compound & symmetry & case & theory & result \\
\hline
Co₂IO₆ & P312, trigonal & compare: mixture & RPBE & V0 (RPBE) 11.10 Å³/atom; formation energy computed using the RPBE functional -0.374 eV atom⁻¹; largest atomic magnetic moment calculated with the RPBE functional 2.50 μB \\
N₃S₃Cl₃ & P2₁/m, monoclinic & - & r2SCAN+rVV10 & E_form 0.2 eV atom⁻¹ \\
Zr₆CoSn₂ & P-62m, hexagonal & - & r2SCAN & shear modulus μ 58 GPa; E 149 GPa \\
Be2ScF7 & Cmmm & - & PBE & magnetization M 0.0 μB per atom \\